gas-phase dissociation HfEtCl⁻ → HfCl⁻ + C2H5 by ωB97M-V//ωB97X-D3(BJ) (remark: not checked against measurements) => reaction energy for dissociation at 0 K 3.30 eV